First-principles data

Na<sub>2</sub>SnBr<sub>4</sub> (Cmmm) | AFQMC on cohesion (with the RPA's size correction) | cohesive energy from auxiliary-field quantum Monte Carlo 3.02 eV atom⁻¹ | proportion of the cohesion energy arising from correlation effects 35.1 %
CuPt-ordered GaAlAs2 (R3m) | AFQMC on cohesion (with the RPA's size correction) | cohesive energy from auxiliary-field quantum Monte Carlo 3.65 eV atom⁻¹ | proportion of the cohesion energy arising from correlation effects 44.3 %
LiAlGeSe4 (I-4) | AFQMC on cohesion (with the RPA's size correction) | cohesive energy from auxiliary-field quantum Monte Carlo 3.68 eV atom⁻¹ | proportion of the cohesion energy arising from correlation effects 40 %
alpha-Sr<sub>3</sub>(PO<sub>4</sub>)<sub>2</sub> | AFQMC on cohesion (with the RPA's size correction) | cohesive energy from auxiliary-field quantum Monte Carlo 5.79 eV atom⁻¹ | proportion of the cohesion energy arising from correlation effects 34 %
BaSn<sub>2</sub>Cl<sub>6</sub> (C2/m) | AFQMC on cohesion (with the RPA's size correction) | cohesive energy from auxiliary-field quantum Monte Carlo 3.61 eV atom⁻¹ | proportion of the cohesion energy arising from correlation effects 33.8 %
Mg<sub>3</sub>BN<sub>3</sub> (P6<sub>3</sub>/mmc) | AFQMC on cohesion (with the RPA's size correction) | cohesive energy from auxiliary-field quantum Monte Carlo 4.59 eV atom⁻¹ | proportion of the cohesion energy arising from correlation effects 35 %
tetragonal CsN<sub>3</sub> | AFQMC on cohesion (with the RPA's size correction) | cohesive energy from auxiliary-field quantum Monte Carlo 3.933 eV atom⁻¹ | proportion of the cohesion energy arising from correlation effects 62 %
CaAg2S2 (P-3m1) | AFQMC on cohesion (with the RPA's size correction) | cohesive energy from auxiliary-field quantum Monte Carlo 3.70 eV atom⁻¹ | proportion of the cohesion energy arising from correlation effects 40 %
ScB<sub>3</sub>O<sub>6</sub> (C2) | AFQMC on cohesion (with the RPA's size correction) | cohesive energy from auxiliary-field quantum Monte Carlo 6.75 eV atom⁻¹ | proportion of the cohesion energy arising from correlation effects 26 %
PbS<sub>3</sub> (Aea2) | AFQMC on cohesion (with the RPA's size correction) | cohesive energy from auxiliary-field quantum Monte Carlo 3.341 eV atom⁻¹ | proportion of the cohesion energy arising from correlation effects 60 %
BaSiN<sub>2</sub> (Cmce) | AFQMC on cohesion (with the RPA's size correction) | cohesive energy from auxiliary-field quantum Monte Carlo 5.437 eV atom⁻¹ | proportion of the cohesion energy arising from correlation effects 41 %
Ca<sub>3</sub>CdO<sub>4</sub> (Cmmm) | AFQMC on cohesion (with the RPA's size correction) | cohesive energy from auxiliary-field quantum Monte Carlo 4.948 eV atom⁻¹ | proportion of the cohesion energy arising from correlation effects 36 %
Mg<sub>2</sub>WO<sub>5</sub> (Cmcm) | AFQMC on cohesion (with the RPA's size correction) | cohesive energy from auxiliary-field quantum Monte Carlo 5.792 eV atom⁻¹ | proportion of the cohesion energy arising from correlation effects 40 %
Li<sub>2</sub>HgCl<sub>4</sub> (I-42m) | AFQMC on cohesion (with the RPA's size correction) | cohesive energy from auxiliary-field quantum Monte Carlo 2.83 eV atom⁻¹ | proportion of the cohesion energy arising from correlation effects 29.2 %
SrCd<sub>2</sub>As<sub>2</sub> (P-3m1) | AFQMC on cohesion (with the RPA's size correction) | cohesive energy from auxiliary-field quantum Monte Carlo 2.62 eV atom⁻¹ | proportion of the cohesion energy arising from correlation effects 48 %
rock-salt BaTe (Fm-3m) | AFQMC on cohesion (with the RPA's size correction) | cohesive energy from auxiliary-field quantum Monte Carlo 4.233 eV atom⁻¹ | proportion of the cohesion energy arising from correlation effects 29 % [expt.: cohesive energy = 707 kJ/mol, or 3.66 eV per atom (heats of formation)]
defect chalcopyrite ZnGa<sub>2</sub>Te<sub>4</sub> (I-4) | AFQMC on cohesion (with the RPA's size correction) | cohesive energy from auxiliary-field quantum Monte Carlo 2.864 eV atom⁻¹ | proportion of the cohesion energy arising from correlation effects 49 %
Cu2GaAlS4 (I-4) | AFQMC on cohesion (with the RPA's size correction) | cohesive energy from auxiliary-field quantum Monte Carlo 4.127 eV atom⁻¹ | proportion of the cohesion energy arising from correlation effects 41 %
Ga<sub>2</sub>AlN<sub>3</sub> (Imm2) | AFQMC on cohesion (with the RPA's size correction) | cohesive energy from auxiliary-field quantum Monte Carlo 4.99 eV atom⁻¹ | proportion of the cohesion energy arising from correlation effects 41 %
Al<sub>2</sub>SiTe (P-4m2) | AFQMC on cohesion (with the RPA's size correction) | cohesive energy from auxiliary-field quantum Monte Carlo 3.78 eV atom⁻¹ | proportion of the cohesion energy arising from correlation effects 38.9 %
CsLi2Sb (Pmmn) | AFQMC on cohesion (with the RPA's size correction) | cohesive energy from auxiliary-field quantum Monte Carlo 2.42 eV atom⁻¹ | proportion of the cohesion energy arising from correlation effects 45 %
AlSiCN (P3m1) | AFQMC on cohesion (with the RPA's size correction) | cohesive energy from auxiliary-field quantum Monte Carlo 6.128 eV atom⁻¹ | proportion of the cohesion energy arising from correlation effects 32 %
Ca4P2O (I4/mmm) | AFQMC on cohesion (with the RPA's size correction) | cohesive energy from auxiliary-field quantum Monte Carlo 4.274 eV atom⁻¹ | proportion of the cohesion energy arising from correlation effects 36 %
Li<sub>2</sub>GeTeO<sub>6</sub> (R3) | AFQMC on cohesion (with the RPA's size correction) | cohesive energy from auxiliary-field quantum Monte Carlo 4.389 eV atom⁻¹ | proportion of the cohesion energy arising from correlation effects 48 %